crystal	case	functional	remark	length of the new Ru-O bond in the product [Å]
OH-terminated amorphous Al2O3 (7.2 OH nm⁻²)	reaction O-H* + Ru(EtCp)(NC4H4) → O-Ru(EtCp)* + pyrrole (Ru(EtCp)(NC4H4) = (ethylcyclopentadienyl)(pyrrolyl)ruthenium), supercell area of 1.11 nm²	r2SCAN+rVV10	one patch of a glass that a learned potential made; the slab has a lower form	2.14
methylated amorphous SiO2 with 2.8 Si-CH3/nm² and 1.4 OH/nm² (model of SiOCH)	reaction O-H* + Ru(EtCp)(NC4H4) → O-Ru(EtCp)* + pyrrole (Ru(EtCp)(NC4H4) = (ethylcyclopentadienyl)(pyrrolyl)ruthenium), supercell area of 1.45 nm²	r2SCAN+rVV10	one patch of a glass that a learned potential made; the slab may have a lower form	1.93